1. FeSb2 in Pnnm, (010) surface, 16.3 Å film: DFT-PBE E_surf 0.92 J m⁻²